DFT results

amorphous InGaZnO_x (In/Ga/Zn molar ratio 1/1/2), Ga atom (bonded to 4 O; 3.46 Å from the defect) at an O vacancy (charge +2; the missing O was bonded to 2 Ga and 1 Zn; nearest metals Ga at 2.1 Å, Zn at 2.4 Å, Zn at 3.1 Å, Ga at 3.2 Å and Zn at 3.5 Å) / DFT-r2SCAN (remark: not checked against measurements; a learned potential made the glass; without the cell's charged background, about 0.2 eV higher per unit of positive charge; with the core hole its sign may differ) / initial-state Ga 1s binding-energy shift (relative to its element's mean in the defect-free film) -0.05 eV / initial-state Ga 1s binding-energy shift (relative to the same atom without the defect) 0.03 eV
low-density amorphous InGaZnO$_{4}$ (5.24 g/cm³), Ga atom (bonded to 4 O; 3.33 Å from the defect) at interstitial H (charge +1; as a hydroxyl; nearest metals Ga at 2.4 Å, Zn at 2.4 Å, In at 3.1 Å, Ga at 3.3 Å and Ga at 3.3 Å) / DFT-r2SCAN (remark: not checked against measurements; a learned potential made the glass; without the cell's charged background, about 0.2 eV higher per unit of positive charge; with the core hole its sign may differ) / initial-state Ga 1s binding-energy shift (relative to its element's mean in the defect-free film) -0.04 eV / initial-state Ga 1s binding-energy shift (relative to the same atom without the defect) -0.11 eV
amorphous Ga-Zn-O with Ga:Zn = 5:1, Ga atom (bonded to 4 O; 3.52 Å from the defect) at an O vacancy holding one H (charge +1; as H on metal; the missing O was bonded to 3 Ga; nearest metals Ga at 1.7 Å, Ga at 1.8 Å, Ga at 2.2 Å, Ga at 3.5 Å and Ga at 3.5 Å) / DFT-r2SCAN (remark: not checked against measurements; a learned potential made the glass; without the cell's charged background, about 0.2 eV higher per unit of positive charge; with the core hole its sign may differ) / initial-state Ga 1s binding-energy shift (relative to its element's mean in the defect-free film) -0.40 eV / initial-state Ga 1s binding-energy shift (relative to the same atom without the defect) 0.03 eV
amorphous InGaZnO_x (In/Ga/Zn molar ratio 1/3/2), Ga atom (bonded to 4 O; 3.66 Å from the defect) at an O vacancy holding one H (charge -1; as H on metal; the missing O was bonded to 1 In, 1 Ga and 2 Zn; nearest metals Ga at 1.5 Å, Zn at 1.9 Å, Zn at 2.6 Å, In at 2.7 Å and Ga at 3.6 Å) / DFT-r2SCAN (remark: not checked against measurements; a learned potential made the glass; it may ionize in a larger cell; metals trap two of the electrons, and in HSE06 such forms are almost never as stable as charge +1; without the cell's charged background, about 0.2 eV higher per unit of positive charge; with the core hole its sign may differ) / initial-state Ga 1s binding-energy shift (relative to its element's mean in the defect-free film) -0.17 eV / initial-state Ga 1s binding-energy shift (relative to the same atom without the defect) -0.12 eV
amorphous InGaZnO_x (In/Ga/Zn molar ratio 1/2/1), Ga atom (bonded to 4 O; 3.29 Å from the defect) at interstitial H (charge +1; as a hydroxyl; nearest metals Ga at 2.4 Å, In at 2.6 Å, In at 2.7 Å, In at 2.9 Å and In at 3.0 Å) / DFT-r2SCAN (remark: not checked against measurements; a learned potential made the glass; without the cell's charged background, about 0.2 eV higher per unit of positive charge; with the core hole its sign may differ) / initial-state Ga 1s binding-energy shift (relative to its element's mean in the defect-free film) 0.39 eV / initial-state Ga 1s binding-energy shift (relative to the same atom without the defect) 0.15 eV
amorphous InGaZnO_x (In/Ga/Zn molar ratio 2/2/1), Ga atom (bonded to 4 O; 3.35 Å from the defect) at interstitial H (charge -1; as a hydroxyl; nearest metals Ga at 2.7 Å, Zn at 2.7 Å, In at 2.9 Å, In at 2.9 Å and In at 3.1 Å) / DFT-r2SCAN (remark: not checked against measurements; a learned potential made the glass; metals trap two of the electrons, and in HSE06 such forms are almost never as stable as charge +1; without the cell's charged background, about 0.2 eV higher per unit of positive charge; with the core hole its sign may differ) / initial-state Ga 1s binding-energy shift (relative to its element's mean in the defect-free film) -0.19 eV / initial-state Ga 1s binding-energy shift (relative to the same atom without the defect) -0.01 eV
amorphous InGaZnO_x (In/Ga/Zn molar ratio 1/4/1), Ga atom (bonded to 4 O; 2.62 Å from the defect) at an O vacancy (charge +2; the missing O was bonded to 1 In and 2 Ga; nearest metals Ga at 2.6 Å, In at 2.7 Å, Ga at 3.1 Å, Ga at 3.3 Å and Zn at 3.4 Å) / DFT-r2SCAN (remark: not checked against measurements; a learned potential made the glass; includes a lasting rearrangement of the glass; without the cell's charged background, about 0.2 eV higher per unit of positive charge; with the core hole its sign may differ) / initial-state Ga 1s binding-energy shift (relative to its element's mean in the defect-free film) 0.91 eV / initial-state Ga 1s binding-energy shift (relative to the same atom without the defect) 0.21 eV
amorphous In-Ga oxide (In:Ga = 1:5), Ga atom (neighbours O at 1.86, 1.87 and 1.89 Å; H at 1.64 Å; nearest metal Ga at 3.22 Å; 1.64 Å from the defect) at an O vacancy holding two H (charge +2; as one H on metal and a hydroxyl; the missing O was bonded to 1 In and 3 Ga; nearest metals Ga at 1.9 Å, Ga at 2.2 Å, Ga at 2.3 Å, In at 2.5 Å and Ga at 3.6 Å) / DFT-r2SCAN (remark: not checked against measurements; a learned potential made the glass; without the cell's charged background, about 0.2 eV higher per unit of positive charge; with the core hole its sign may differ) / initial-state Ga 1s binding-energy shift (relative to its element's mean in the defect-free film) 0.70 eV / initial-state Ga 1s binding-energy shift (relative to the same atom without the defect) 0.21 eV
non-crystalline Ga$_{2}$O$_{3}$, Ga atom (bonded to 4 O; to 5 O without the defect; 3.85 Å from the defect) at interstitial H (charge -1; as H on metal; nearest metals Ga at 1.6 Å, Ga at 1.7 Å, Ga at 2.5 Å, Ga at 2.6 Å and Ga at 3.2 Å) / DFT-r2SCAN (remark: not checked against measurements; a learned potential made the glass; usually not the lowest form at this charge; without the cell's charged background, about 0.2 eV higher per unit of positive charge; with the core hole its sign may differ) / initial-state Ga 1s binding-energy shift (relative to its element's mean in the defect-free film) 0.12 eV / initial-state Ga 1s binding-energy shift (relative to the same atom without the defect) -0.12 eV
amorphous In-Ga-O with In:Ga = 1:1, Ga atom (neighbours O at 1.79, 1.84 and 1.85 Å; H at 1.60 Å; nearest metal Ga at 2.98 Å; 1.6 Å from the defect) at an O vacancy holding one H (charge +1; as H on metal; the missing O was bonded to 2 In and 1 Ga; nearest metals Ga at 1.7 Å, In at 2.1 Å, In at 2.8 Å, Ga at 3.1 Å and Ga at 3.2 Å) / DFT-r2SCAN (remark: not checked against measurements; a learned potential made the glass; without the cell's charged background, about 0.2 eV higher per unit of positive charge; with the core hole its sign may differ) / initial-state Ga 1s binding-energy shift (relative to its element's mean in the defect-free film) 0.45 eV / initial-state Ga 1s binding-energy shift (relative to the same atom without the defect) 0.43 eV
amorphous InGaZnO_x (In/Ga/Zn molar ratio 1/3/6), Ga atom (bonded to 4 O; 2.91 Å from the defect) at interstitial H (charge +1; as a hydroxyl; nearest metals Ga at 2.3 Å, Zn at 2.5 Å, In at 2.6 Å, In at 2.9 Å and Ga at 2.9 Å) / DFT-r2SCAN (remark: not checked against measurements; a learned potential made the glass; without the cell's charged background, about 0.2 eV higher per unit of positive charge; with the core hole its sign may differ) / initial-state Ga 1s binding-energy shift (relative to its element's mean in the defect-free film) 0.25 eV / initial-state Ga 1s binding-energy shift (relative to the same atom without the defect) 0.14 eV
amorphous InGaZnO_x (In/Ga/Zn molar ratio 1/1/4), Ga atom (with a share of the trapped electrons; neighbours O at 1.84, 1.92 and 1.95 Å; nearest metal Zn at 2.35 Å; 2.82 Å from the defect) at interstitial H (charge -1; as a hydroxyl; nearest metals Zn at 2.3 Å, In at 2.6 Å, Ga at 2.7 Å, In at 2.8 Å and Ga at 2.8 Å) / DFT-r2SCAN (remark: not checked against measurements; a learned potential made the glass; it may ionize in a larger cell; metals trap two of the electrons, and in HSE06 such forms are almost never as stable as charge +1; without the cell's charged background, about 0.2 eV higher per unit of positive charge; with the core hole its sign may differ) / initial-state Ga 1s binding-energy shift (relative to its element's mean in the defect-free film) -0.06 eV / initial-state Ga 1s binding-energy shift (relative to the same atom without the defect) -0.24 eV
amorphous InGaZnO_x (In/Ga/Zn molar ratio 2/3/1), Ga atom (neighbours O at 1.81, 1.83 and 1.90 Å; H at 1.59 Å; nearest metal Ga at 3.07 Å; 1.59 Å from the defect) at interstitial H (charge -1; as H on metal; nearest metals Ga at 1.6 Å, In at 2.2 Å, Ga at 3.0 Å, Zn at 3.0 Å and Ga at 3.3 Å) / DFT-r2SCAN (remark: not checked against measurements; a learned potential made the glass; usually not the lowest form at this charge; includes a lasting rearrangement of the glass; without the cell's charged background, about 0.2 eV higher per unit of positive charge; with the core hole its sign may differ) / initial-state Ga 1s binding-energy shift (relative to its element's mean in the defect-free film) -0.10 eV / initial-state Ga 1s binding-energy shift (relative to the same atom without the defect) 0.07 eV
amorphous In-Ga-Zn oxide (In:Ga:Zn = 4:2:3), Ga atom (neighbours O at 1.81, 1.83, 1.84 and 1.87 Å; nearest metal Zn at 3.08 Å), defect-free, quenched sample 3 / DFT-r2SCAN (remark: not checked against measurements; a learned potential made the glass) / initial-state Ga 1s binding-energy shift (relative to its element's mean in the defect-free film) -0.24 eV
amorphous InGaZnO_x (In/Ga/Zn molar ratio 3/2/1), Ga atom (bonded to 4 O; 2.60 Å from the defect) at interstitial H (charge -1; as a hydroxyl; nearest metals Ga at 2.3 Å, Zn at 2.5 Å, Ga at 2.6 Å, In at 2.8 Å and In at 2.8 Å) / DFT-r2SCAN (remark: not checked against measurements; a learned potential made the glass; metals trap two of the electrons, and in HSE06 such forms are almost never as stable as charge +1; includes a lasting rearrangement of the glass; without the cell's charged background, about 0.2 eV higher per unit of positive charge; with the core hole its sign may differ) / initial-state Ga 1s binding-energy shift (relative to its element's mean in the defect-free film) 0.39 eV / initial-state Ga 1s binding-energy shift (relative to the same atom without the defect) 0.27 eV